First-principles data

Lu(SeO3)F (P21/m), interstitial O by r2SCAN with HSE06 band edges => number of singly occupied orbitals in the 0 charge state 0.00, number of singly occupied orbitals in the -1 charge state 1, number of singly occupied orbitals in the -2 charge state 0.00
ScAg₂ (I4/mmm), (110) face, ScAg₂ termination above ScAg₂ by DFT-r2SCAN => surface relaxation Δz of the outer Sc atoms (relative to the slab center, outward positive) 0.02 Å, surface relaxation Δz of the outer Ag atoms (relative to the slab center, outward positive) -0.07 Å